Task: estimate the r2SCAN result for GdNi₃Al₂ (P6/mmm, #191).
Answer: shear modulus 77 GPa and tensile modulus 194 GPa

Task: estimate the PBE result for LaTiO₃ (R3̄c, #167).
Answer: shear modulus 52 GPa and tensile modulus 142 GPa

Q: What does r2SCAN give for NiB (P2₁3, #198)?
A: The shear modulus is 107 GPa and the tensile modulus is 282 GPa.

Q: What does r2SCAN give for Ba₃W₂O₉ (R3̄c, #167)?
A: The shear modulus is 26 GPa and the tensile modulus is 69 GPa.

Task: estimate the r2SCAN result for KSc(CO₃)₂ (R3̄m, #166).
Answer: shear modulus 25 GPa and tensile modulus 65 GPa

Q: What does r2SCAN give for half-Heusler ZrPtSn?
A: The shear modulus is 70 GPa and the tensile modulus is 182 GPa.

Q: What does r2SCAN give for LiInO2 (R-3m)?
A: The shear modulus is 50 GPa and the tensile modulus is 130 GPa.

Task: estimate the r2SCAN result for TaOsGe (Pnma, #62).
Answer: shear modulus 90 GPa and tensile modulus 242 GPa

Task: estimate the r2SCAN result for TaVW (I4mm).
Answer: shear modulus 46.1 GPa and tensile modulus 130 GPa

Task: estimate the r²SCAN+rVV10 result for Li₂CO₃ (C2, #5).
Answer: shear modulus 25 GPa and tensile modulus 67 GPa

Task: estimate the r2SCAN result for CsNaSn2F6 (P63mc).
Answer: shear modulus 4.4 GPa and tensile modulus 11 GPa

Q: What does r2SCAN give for Ta₆Ni₇Ir₂Pt₅ (C2/m, #12)?
A: The shear modulus is 96 GPa and the tensile modulus is 256 GPa.